DFT results

## Pd3In [Pm-3m], +0.8% uniaxial strain along [110]
HSE06 results
remark: without LO-TO splitting
highest zone-center phonon: 194 cm⁻¹

## Ta3Ni2 [I4/mmm, tetragonal]
PET-OMat-S (machine-learned potential) results
elastic constant C44: 82.74 GPa
Poisson's ratio (Hill average): 0.398

## Bi3SbO2Se4 [Cm, monoclinic]
GW (G0W0 from r2SCAN) results
calculated smallest direct gap: 1.798 eV

## LiMn2GaO4 [I-42m, tetragonal]
PBEsol results
remark: not the ground state
lowest optical phonon at the zone centre (negative if imaginary): 130.7 cm⁻¹